{"formula": "atomic Co on a single PtS2 sheet (1T polytype, isolated adatom)", "xc": "rev-vdW-DF2", "remark": "the same calculation in r2SCAN+rVV10 missed its lab check on metal adatoms", "energy of adsorption from the free atom (negative for stable adsorption) [eV]": -2.764}
{"formula": "gallium arsenide (GaAs)", "sg": "#216", "case": "Ga-site Au at a perfect (undissociated) screw dislocation, Burgers vector 1/2⟨110⟩, line along ⟨110⟩, core structure: glide set, reconstructed with a double period, one defect per 16.0 Å of line", "xc": "HSE06 on r2SCAN geometries", "remark": "not checked against measurements", "ε(0/-1) − E_VBM in the bulk [eV]": 0.36, "ε(-1/-2) − E_VBM in the bulk [eV]": 0.70}
{"formula": "a-Ga-Zn-O (cation ratio Ga:Zn = 1:1)", "case": "Ga atom (bonded to 4 O; 3.00 Å from the defect) at interstitial H (charge -1; as a hydroxyl; nearest metals Ga at 2.4 Å, Zn at 2.5 Å, Zn at 2.5 Å, Ga at 2.8 Å and Ga at 3.0 Å)", "xc": "HSE06 on r2SCAN geometries", "remark": "such values missed their lab check; a learned potential made the glass; metals trap two of the electrons", "⁷¹Ga quadrupolar coupling constant C_Q [MHz]": -14.7}
{"formula": "gas-phase ion-pair formation e⁻ + VHEt3 → VEt3⁺ (rearranged) + H⁻ + e⁻", "xc": "CCSD(T)//ωB97X-D3(BJ)", "remark": "not checked against measurements; some of this molecule's thresholds have a large triples correction", "thermochemical threshold Eth(0 K) [eV]": 7.68}
{"formula": "Si", "case": "Pt on a lattice site complexed with Al on a lattice site (PtSi–AlSi), spin-polarized, total moment 1 μB at charge state 0 and 0 μB at charge state -1", "xc": "HISS", "remark": "the spin is unsure; such values missed their lab check", "spectral width of the emission at T = 0 K (e⁻ capture, initial q = 0) [eV]": 0.13, "luminescence band width at 0 K for capture of a hole by the defect with charge -1 [eV]": 0.11}
{"formula": "hafnium nitride (HfN)", "sg": "#225", "case": "vacancy-mediated migration of Ir, substituting for N, as a complex with a vacant N site", "xc": "r²SCAN", "remark": "this method missed its lab check", "activation energy for diffusion with a frozen-in vacancy concentration [eV]": 3.21}
{"formula": "Sr+Ti co-substituted AlN in the zinc blende structure (cation site fractions: Sr 4.17%, Ti 4.17%)", "case": "no applied stress, one SQS realization with cell contents Al44Sr2Ti2N48", "xc": "r2SCAN+rVV10", "effective CN of Al": 4.0, "average length of bonds to Al [Å]": 1.898, "effective CN of Ti": 3.9, "average length of bonds to Ti [Å]": 1.923, "effective CN of Sr": 4.0, "average length of bonds to Sr [Å]": 2.317}
{"formula": "Si2N2O", "sg": "Cmc21", "case": "N on O's site next to N on O's site, charge +1, spin 1/2, about Cs symmetry, nucleus: Si with 4 N at 1.69 to 1.84 Å, 2.7 Å from the atom with the most spin, mean of 2 alike", "xc": "DD-PBE0 on HSE06 geometries", "Voronoi spin population of the atom [electrons]": 0.007}
{"formula": "F-43m AlAs with [Cd_Al] = 1.4×10²¹ cm⁻³ (6.25% of Al sites)", "case": "neutral dopants arranged periodically, fixed undoped r2SCAN cell, without spin-orbit interaction", "xc": "LAK on r2SCAN geometries", "remark": "not checked against measurements", "doping-induced valence band edge shift (aligned at the host cores) [eV]": 0.231, "retained spectral weight at the valence band maximum (VBM) [%]": 80, "proportion of the VBM wavefunction residing on Cd [%]": 7.2, "dopant-induced CB edge shift (host-core reference) [eV]": 0.101, "CBM spectral weight [%]": 97, "proportion of the CBM wavefunction residing on Cd [%]": 3.0}
{"formula": "gallium nitride (GaN)", "case": "Sc incorporated on the Ga sublattice complexed with Ca incorporated on the Ga sublattice (ScGa–CaGa), charge +1, spin 1, about Cs symmetry, nucleus: N with 3 Ga at 1.96 to 1.99 Å and 1 Ca at 2.25 Å, with the most spin, mean of 2 alike", "xc": "HSE", "¹⁴N HFC principal value Aii (lowest in magnitude) [MHz]": -3.95, "¹⁴N A-tensor eigenvalue of intermediate magnitude [MHz]": -3.97, "largest-magnitude principal value of the ¹⁴N hyperfine tensor [MHz]": 49.2, "core polarisation term of the ¹⁴N isotropic HFCC [MHz]": -18.0}
{"formula": "gallium antimonide (GaSb)", "case": "antisite Sb on the Ga sublattice (SbGa), spin-polarized, total moment 0 μB at charge state +2 and 1 μB at charge state +1", "xc": "r2SCAN + one-dimensional multiphonon theory with HSE06 coupling", "remark": "other routes probably dominate; depends on where the coupling is taken; such values missed their lab check badly, and real capture can be far faster", "direct NMP hole capture cross section, 300 K, charge state +1 [cm²]": 1.4e-17}
{"formula": "NiF2(110) surface", "case": "reaction Ni(OCH3)2* → Ni vacancy + Ni(OCH3)2(g) at a top Ni atom (originally bonded to 5 F), 1.20 nm^2 surface supercell", "xc": "rev-vdW-DF2//r2SCAN+rVV10", "remark": "not checked against measurements", "energy required for desorption of the etch product [eV]": 4.22}
{"formula": "gaseous LuMe3", "case": "name: trimethyllutetium", "xc": "G0W0@ωB97X-D3(BJ)//ωB97X-D3(BJ)", "remark": "not checked against measurements", "binding energy of occupied level 1, counted from the highest, with levels of like energy grouped [eV]": 8.8, "binding energy of occupied level 2, counted from the highest, with levels of like energy grouped [eV]": 10.0, "binding energy of occupied level 3, counted from the highest, with levels of like energy grouped [eV]": 13.0, "binding energy of occupied level 4, counted from the highest, with levels of like energy grouped [eV]": 13.1, "binding energy of occupied level 5, counted from the highest, with levels of like energy grouped [eV]": 13.2, "binding energy of occupied level 6, counted from the highest, with levels of like energy grouped [eV]": 15.5}
{"formula": "a-In-Zn-O (cation ratio In:Zn = 1:3)", "case": "O atom (neighbours Zn at 1.94 Å (which has 4 O), Zn at 1.96 Å (4 O), In at 2.10 Å (5 O), Zn at 2.15 Å (4 O)), quenched sample no. 6, free of defects, convolved with a 1 eV broadening function, energies calibrated on the observed peak of ZnO", "xc": "r2SCAN with a full core hole", "remark": "such values missed their lab check; a learned potential made the glass", "O K-edge absorption threshold (taken at a cross-section of 0.25 Mb) [eV]": 531.87, "E_centroid (O K-edge XAS, 528–548 eV) [eV]": 538.52, "O K-edge NEXAFS peak position (1st of 3) [eV]": 534.9, "energy position of oxygen K-edge XANES peak 2 of 3 [eV]": 537.1, "E_peak (O K-edge absorption, peak 3 of 3) [eV]": 541.0}
{"formula": "zircon-type HfSiO4", "case": "Cu incorporated on the Hf sublattice (CuHf), spin-polarized, total moment 4 μB at charge state +1 and 3 μB at charge state 0", "xc": "HISS + one-dimensional multiphonon theory with HSE06 coupling", "remark": "the same atoms are lower as another defect; the spin is unsure; a lower electronic state was found; a real capture probably passes through an excited state; near or past the s-wave limit, so it only shows fast capture; such values missed their lab check badly, and real capture can be far faster", "direct NMP hole capture cross section, 300 K, charge state 0 [cm²]": 8.1e-15}
{"formula": "aqueous GaCl2(H2O)-OGa(OH)2(H2O) + F⁻ reaction (Ga–O cleavage, Ga2O3 cluster model)", "case": "3 added explicit waters, c(etchant) = 1 mol/L, via initial addition of the new group to the metal", "xc": "PBE0-D3(BJ)/SMD//B3LYP-D4", "remark": "this method missed its lab check; the metal has fewer neighbors than in many solids, so may react far more easily than its film; the metal may hold too few waters; ωB97M-V's barriers on metals are below measured ones; forms with a further bridge, which can be much lower, were left out", "ΔG‡(25 °C, largest rise from reactants or any earlier minimum) [kJ mol⁻¹]": 30.6, "log10 of the reaction rate per bond in 1/s from the Eyring equation at 25 °C with 1 M etchant": 7.4}
{"formula": "zinc-blende CdTe", "sg": "F-43m", "case": "vacancy of Cd next to interstitial H, charge -1, atom: Cd with 4 Te at 2.79 to 2.87 Å, 4.5 Å from the defect", "xc": "HSE06 ΔSCF on r2SCAN geometries", "remark": "such values missed their lab check, which had only other elements", "Cd 3d core-level binding energy shift from the defect-free crystal [eV]": -0.40}
{"formula": "amorphous indium gallium zinc oxide with an atomic ratio of In:Ga:Zn = 2:1:3", "case": "O atom (bonded to 2 Ga and 1 Zn; to 1 Ga and 2 Zn without the defect; 2.22 Å from the defect) at an O vacancy (charge +2; the missing O was bonded to 2 Ga and 2 Zn; nearest metals Ga at 2.1 Å, Zn at 2.2 Å, Zn at 2.4 Å, Ga at 2.4 Å and Zn at 3.2 Å)", "xc": "r²SCAN", "remark": "such values missed their lab check; a learned potential made the glass", "¹⁷O quadrupolar coupling constant C_Q [MHz]": 5.28, "electric field gradient asymmetry parameter": 0.53}
{"formula": "interstitial H close to the interfaces between SiO2 and both polar basal faces of 4H-SiC (model 3)", "case": "1.7 Å into the 4H-SiC from interface 1, the Si face, (0001), of 4H-SiC against SiO2, bonded to 1 C at charge +1, bonded to 3 Si at charge -1", "xc": "r²SCAN", "remark": "one site in one model; a metastable level in HSE06; the same calculation in HSE06 missed its lab check", "E(+1/0) − EV in terms of the 4H-SiC valence band edge [eV]": 1.95, "E(0/-1) − EV in terms of the 4H-SiC valence band edge [eV]": 1.19}
{"formula": "hydroxyl-covered hexagonal La2O3(0001) bearing 10.0 OH groups per square nanometer", "case": "surface O atom (bonded to 2 La, and to Hf of the adsorbate; accepting an H bond from O; 0.1 Å above the adsorbate-free surface's top heavy atom) beside the adsorbed product of the step O-H* + O-Hf(C5H5)(NMe2)2* → (O)2Hf(C5H5)(NMe2)* + HNMe2 (earlier: HfCp(NMe2)3 binds at O-H and loses NMe2 as HNMe2), adsorbed at a surface density of 0.83 × 10¹⁴ per cm²", "xc": "HSE06 ΔSCF on r2SCAN+rVV10 geometries", "remark": "its lab check passed, but had no case like this; one of several forms of this termination; the surface is metastable, as it has a lower form; the product may have lower forms; a little less sure, as it converged slowly", "O 1s BE (vs. E_vac of the adsorbate-free surface, one-point calibration to experiment) [eV]": 533.05}
{"formula": "pristine RuAl(110)", "case": "ordered monolayer of the amine C10H6F17N (R-NH2 → RNH2*, R = 1H,1H,2H,2H-perfluorodecyl), grafting density 3.19 molecules/nm², 2 per simulation cell", "xc": "rev-vdW-DF2", "remark": "r2SCAN+rVV10's magnetism here may be an artefact", "count of tail torsion angles in the gauche state [per cell]": 2, "average number of molecule–surface bonds [per molecule]": 1, "average N(molecule)–Ru(surface) bond distance [Å]": 2.24}
{"formula": "zinc-blende ZnS(110), with one H2S for each top Zn, a third of them split into SH and H", "case": "N atom (in NH4, which has no bond to the surface; bonded to 4 H; donating 3 H bonds to S) of reacted NH3 (turned into NH4 (with H from the slab, with no bond to the surface)), coverage 0.82 per nm²", "xc": "PBEsol ΔSCF on r2SCAN+rVV10 geometries", "remark": "its lab check passed, but had no case like this; the surface is metastable, as it has a lower form; other products may be lower", "N 1s BE (vs. E_vac of the adsorbate-free surface, one-point calibration to experiment) [eV]": 406.87}
{"formula": "CH4 adsorbed on hydroxylated tetragonal SrTiO3(001), SrO-terminated, with 3.3 OH bridging two Sr and 3.3 lattice OH per nm²", "case": "associative (non-dissociative) adsorption at 0.83 nm⁻²", "xc": "ωB97M-V//r2SCAN+rVV10", "remark": "not checked against measurements; the real surface's reconstruction is left out; the surface is metastable, as it has a lower form", "adsorption energy (negative if bound) [eV]": -0.24}
{"formula": "indium phosphide (InP)", "case": "vacant In site complexed with S incorporated on the P sublattice (VIn–SP), charge 0, spin 1, about Cs symmetry, nucleus: P with 3 In at 2.52 to 2.53 Å, 3.99 Å from the atom with the most spin", "xc": "HSE", "remark": "the ground state is unsure; the isotropic part lacks core polarization", "A_iso(³¹P) [MHz]": 111, "b(³¹P) (A∥ = a + 2b) [MHz]": 8.79}